Calculated properties

Crystal  Space group  Case  Method  Result  expt.
Sc₆Ru₅Ge  Immm  -  r²SCAN  lattice parameter along the a axis 4.516 Å; cell length b 6.508 Å; unit-cell edge length c 13.56 Å; crystal density 7.064 g/cm³; nearest-neighbor distance averaged over all atoms 2.753 Å; min. internuclear distance 2.727 Å  -
CaMnF₆  C2/m  -  HSE06  lattice parameter along the a axis 9.715 Å; cell length b 5.732 Å; unit-cell edge length c 5.615 Å; crystal density 2.717 g/cm³; nearest-neighbor distance averaged over all atoms 1.856 Å; β angle of the conventional unit cell 125.2 degrees  CaMnF6 (LiSbF6 type, R-3): density 3.07 g/cm³ (powder, X-ray density)
chalcopyrite zinc silicon nitride  -  substitutional lithium on the zinc site (LiZn), on 1 of 8 sublattice sites  r²SCAN  lattice parameter along the a axis 4.441 Å; unit-cell edge length c 8.288 Å; average distance from the dopant site to its 4 nearest neighbors 2.073 Å; change in average atomic volume -0.092 %  -
MgCd7Te8  I-42m  Al substituting for Cd (site 3 of 3), 1 in 14  r²SCAN  lattice parameter along the a axis 6.553 Å; unit-cell edge length c 26.18 Å; average distance from the dopant site to its 4 nearest neighbors 2.712 Å; change in average atomic volume 0.174 %  -
WPt₁₂Cu₃  P4/mmm  substitutional nickel on the platinum site (NiPt) (site 5 of 5), 4.17% Ni-doped  PBEsol  lattice parameter along the a axis 3.869 Å; unit-cell edge length c 15.27 Å; average distance from the dopant site to its 12 nearest neighbors 2.680 Å; change in average atomic volume -0.852 %  -
AgCd₂AlTe₄  I-42m  substitutional germanium on the aluminum site (GeAl), on 1 of 4 sublattice sites  r²SCAN  lattice parameter along the a axis 6.485 Å; unit-cell edge length c 12.64 Å; average distance from the dopant site to its 4 nearest neighbors 2.747 Å; change in average atomic volume 0.857 %  -
WRu₃CoSi₅  P4mm  substitutional manganese on the ruthenium site (MnRu) (next to 1 Co, 4 Ru, 8 Si and 1 W), on 1 of 12 sublattice sites  r²SCAN  lattice parameter along the a axis 2.902 Å; unit-cell edge length c 14.51 Å; average distance from the dopant site to its 14 nearest neighbors 2.641 Å; change in average atomic volume -0.674 %  -
Sc₄InC₂S  P-6m2  -  r²SCAN  lattice parameter along the a axis 3.398 Å; unit-cell edge length c 13.63 Å; crystal density 4.272 g/cm³; nearest-neighbor distance averaged over all atoms 2.469 Å; min. internuclear distance 2.301 Å  -
Sc₂ZrS₃  P6₃/mmc  substitutional titanium on the zirconium site (TiZr), on 1 of 6 sublattice sites  r²SCAN  lattice parameter along the a axis 3.591 Å; unit-cell edge length c 18.91 Å; average distance from the dopant site to its 6 nearest neighbors 2.577 Å; change in average atomic volume -0.792 %  -
Sr₃Sc₄O₉  R3  -  r²SCAN  lattice parameter along the a axis 5.671 Å; unit-cell edge length c 23.61 Å  -
CaCO3-IIIb  P-1  -  PBEsol  lattice parameter along the a axis 6.287 Å; cell length b 6.359 Å; unit-cell edge length c 6.536 Å; crystal density 2.774 g/cm³; nearest-neighbor distance averaged over all atoms 1.487 Å; min. internuclear distance 1.276 Å  CaCO3 (trigonal (marble), R-3c): density 2.71 g/cm³
Pt₄PdAu  P4/mmm  -  r²SCAN  lattice parameter along the a axis 2.800 Å; unit-cell edge length c 11.94 Å; crystal density 19.23 g/cm³; nearest-neighbor distance averaged over all atoms 2.775 Å; min. internuclear distance 2.762 Å  -
Ca₂PtGe₃  P6/mmm  substitutional lanthanum on the calcium site (LaCa) (next to 8 Ge and 4 Pt), on 1 of 8 sublattice sites  r²SCAN  lattice parameter along the a axis 8.473 Å; unit-cell edge length c 4.259 Å; average distance from the dopant site to its 12 nearest neighbors 3.257 Å; change in average atomic volume 1.068 %  -
Ga₂SnBi₂  I4/mmm  -  PBEsol  lattice parameter along the a axis 3.827 Å; unit-cell edge length c 17.44 Å  -
Cr₄AuGaC₂  P-6m2  -  PBEsol  lattice parameter along the a axis 2.845 Å; unit-cell edge length c 12.71 Å; crystal density 9.293 g/cm³; nearest-neighbor distance averaged over all atoms 2.127 Å; min. internuclear distance 1.927 Å  -
Ba₃AlO₅  I4/mcm  substitutional lead on the aluminum site (PbAl), on 1 of 8 sublattice sites  r²SCAN  lattice parameter along the a axis 7.234 Å; unit-cell edge length c 11.80 Å; average distance from the dopant site to its 4 nearest neighbors 2.034 Å; change in average atomic volume 1.411 %  -